an N vacancy with added H near the interface of Al2O3 on GaN(0001), 0.9 Å into the GaN from interface 2, the N face, (000-1), of GaN against Al2O3 by hybrid DFT (HSE06) (remark: one site in one model; includes a wider rearrangement of the stack; the passivant doesn't stay bonded at the defect; an unsure charge correction; not checked against measurements) => energy gained by moving H from an interstitial site 5.1 Å into GaN to the bound site, EF at the gap centre of GaN 0.86 eV
Ga dangling bond with three N back-bonds plus an added H atom near the interface between HfO2 and GaN(0001), 0.7 Å deep in GaN, interface 1, Ga-face (0001) GaN/HfO2 by hybrid DFT (HSE06) (remark: one site in one model; a lower structure may be missing; not checked against measurements) => energy gained by moving H from an interstitial site 5.1 Å into GaN to the bound site, EF at the gap centre of GaN 0.27 eV, H binding energy, interstitial reference 5.1 Å into the GaN (positive = bound), n-type limit with EF at the GaN CBM 2.81 eV